DFT results

* Pd5B (P2_1/c), native palladium interstitial: r2SCAN meta-GGA ΔV on adding one Pd atom 22.1 Å^3, change in the cell's net magnetic moment due to a single palladium interstitial 0.00 μ_B
* Cs2Sr3Cl8 (C2/m), interstitial Pd: r2SCAN+rVV10 ΔV on adding one Pd atom -184.7 Å^3, change in the cell's net magnetic moment due to a single palladium interstitial 0.00 μ_B